| compound | symmetry | theory | small-sphere absorption in water over the 400–700 nm range [μm²/μm³] | small-sphere absorption in water over the 700–1350 nm range [μm²/μm³] |
|---|---|---|---|---|
| SrLaIn2 | P2_1/m | DFT-r2SCAN | 23 | 6.5 |
| InSn4 | Cmmm | DFT-r2SCAN | 4.3 | 1.6 |
| Ti2CrB6 | P6/mmm | DFT-r2SCAN | 15 | 4.5 |
| HoCu4Al8 | I4/mmm | DFT-r2SCAN | 8.9 | 3.3 |
| Mg2Sn | Pnma | DFT-r2SCAN | 6.7 | 2.1 |
| Bi2InSe4 | R-3m | r2SCAN+rVV10 | 8.7 | 3.6 |
| Sc4RuRh2 | R-3m | DFT-r2SCAN | 17 | 5.8 |
| Ni2RhCu | P4/mmm | DFT-r2SCAN | 13 | 2.6 |
| Sc3CuAl3Si2 | P-62m | DFT-r2SCAN | 13 | 4.5 |
| MoIr3Al2 | P4/mmm | DFT-r2SCAN | 11 | 5.1 |
| SrCaNi8Sn4 | I422 | DFT-r2SCAN | 21 | 7.8 |
| Ti2Ga3 | Fdd2 | DFT-r2SCAN | 14 | 4.7 |
| CaPt2Si | P6_222 | DFT-r2SCAN | 17 | 7.0 |
| HfTi2GaC | P4/mmm | DFT-r2SCAN | 8.8 | 5.2 |
| BaNi2Bi2 | I4/mmm | DFT-r2SCAN | 20 | 8.1 |
| Ba2IrInN | P4/mmm | r2SCAN+rVV10 | 28 | 6.9 |
| Zr2Ti5Co2Pd | P4/mbm | DFT-r2SCAN | 12 | 4.8 |
| Nb2RhTe6 | C2/m | r2SCAN+rVV10 | 13 | 7.8 |
| Sr2ZnIn2 | Amm2 | DFT-r2SCAN | 28 | 6.4 |
| ScNi2In | P63/mmc | DFT-r2SCAN | 15 | 6.6 |
| In2Ta2NbSe6 | R32 | DFT-r2SCAN | 8.6 | 3.2 |
| Ca2ZnGa | Amm2 | DFT-r2SCAN | 33 | 4.7 |
| Sr3Cu2As4 | C2/m | DFT-r2SCAN | 14 | 4.1 |
| Ca2RhCu | P21/m | DFT-r2SCAN | 21 | 6.7 |